Computed values

Np₂Se₅ in P4₂/nmc, No. 137 | r2SCAN meta-GGA | ρλ product along the least favorable axis 120 ×10⁻¹⁶ Ω m² | charge-current spin polarization Pj -57 %
YZnAl in C2/m, No. 12 | r2SCAN meta-GGA | ρλ product along the least favorable axis 21.6 ×10⁻¹⁶ Ω m² | charge-current spin polarization Pj 23 %
La4PdIn in C2/c | r2SCAN meta-GGA | ρλ product along the least favorable axis 35.4 ×10⁻¹⁶ Ω m²
ScHfNi₄Ga₂ in P6̄m2, No. 187 | r2SCAN meta-GGA | ρλ product along the least favorable axis 19.6 ×10⁻¹⁶ Ω m²
DyRhIn₅ in P4/mmm, No. 123 | r2SCAN meta-GGA | ρλ product along the least favorable axis 24.8 ×10⁻¹⁶ Ω m²
Ca3Ga4Ge4 in C2/m | r2SCAN meta-GGA | ρλ product along the least favorable axis 49.1 ×10⁻¹⁶ Ω m²
Mg2Pt5Ge in Pbam | r2SCAN meta-GGA | ρλ product along the least favorable axis 48.0 ×10⁻¹⁶ Ω m²
MnPdZn₂ in I4/mmm, No. 139 | r2SCAN meta-GGA | ρλ product along the least favorable axis 15.9 ×10⁻¹⁶ Ω m²